When Ti₃S₅Se in Cm, no. 8 is calculated with DFT-HSE06 (remark: doubtful), the calculated smallest direct gap is 0.560 eV.
When GaIn₃Ca₂Te₈ in Pm, no. 6 (+2.4% biaxial strain in the (010) plane) is calculated with evGW0@r²SCAN, the calculated smallest direct gap is 2.075 eV.
We ran TASK on CsSrScI6 in P312 and found that its calculated smallest direct gap is 3.515 eV.
When Hf₂KN₃ in P3̄m1, no. 164 is calculated with DFT-HSE06, the calculated smallest direct gap is 3.590 eV.
We ran PBEsol+D3(BJ) on ZnCdMg₂O₄ in P4̄m2, no. 115 (+2% biaxial strain in the (001) plane) and found that its calculated smallest direct gap is 1.326 eV.
We ran r²SCAN+D4 on InPS3 in C2/m and found that its calculated smallest direct gap is 1.268 eV.
When hexagonal perovskite NiBaO₃ is calculated with DFT (LDA), the calculated smallest direct gap is 1.188 eV.
When MgCd3SeTe3 in Pmm2 is calculated with DFT-r2SCAN, the calculated smallest direct gap is 1.373 eV.